With BEEF-vdW, we obtain for Zr substituting for Ti in TiWRu3Co3 in P4mm (1 in 4) a DOS within ~0.4 eV of EF of 1.203 states/eV per atom.
With HISS, we obtain for MgHfCuZn(110) surface in No. 216 (d_slab = 9.0 Å) a calculated bandgap energy of 0.00 eV.
Calculations on CoNiCu4(11-20) surface in No. 156 (d_slab = 6.2 Å) with HSE (remark: doubtful: it includes the strain energy of another functional's geometry) yield a surface energy per unit area of 1.49 J/m².
With PBEsol+DMFT, we obtain for a (110) film of V2MoMn (about 8 Å thick, with Hf for the outermost Mn) a maximum dynamically screened moment of a d shell in the paramagnetic state of 0.340 Bohr magnetons, a max. d-shell μ_inst of 1.956 Bohr magnetons and a quasiparticle mass enhancement of 1.217.
With r²SCAN, we obtain for Hf3Ta3ZrV2 in No. 146 a formation energy from the elements of 0.13 eV atom⁻¹.
Calculations on calcium incorporated on the magnesium sublattice in MgYSn2 in No. 123 (1/8 substitution) with OFR2 (remark: doubtful: it includes the strain energy of another functional's geometry) yield a ΔE_sub of -0.41 eV.
Calculations on nickel incorporated on the silicon sublattice in Ba3SiO5 (tribarium silicate) in No. 140 (1/4 substitution) with r2SCAN+rVV10 yield a ΔE_sub of 8.38 eV.
Calculations on a neutral missing nickel atom (9-fold site) in ScNiAl in No. 157 (27-atom supercell, referenced to the pure elements) with r²SCAN yield a defect formation enthalpy ΔHf of 1.48 eV.
With GGA-PBEsol, we obtain for lithium incorporated on the zirconium sublattice in rocksalt zirconium nitride (12.5% Li doping) a DOS within ~0.4 eV of EF of 0.259 states/eV per atom.
Calculations on a neutral Al-on-Ti antisite in TiAl3 in R-3m (36-atom cell, Ti-rich) with AM05 (remark: doubtful: it includes the strain energy of another functional's geometry) yield a defect formation enthalpy ΔHf of -0.02 eV.
With TM, we obtain for a neutral S vacancy (site 2 of 4) in Zr3S4Te2 in P3m1 (36-atom cell, from the pure elements) (remark: doubtful: it includes the strain energy of another functional's geometry) a defect formation enthalpy ΔHf of 4.05 eV.
Calculations on neutral hydrogen in an interstitial position in MgZnGa2Al2O8 in No. 44 (28-atom supercell) with TASK yield a total magnetic moment per cell of 1 Bohr magnetons and a largest local spin magnetic moment μ_spin of 0.342 Bohr magnetons.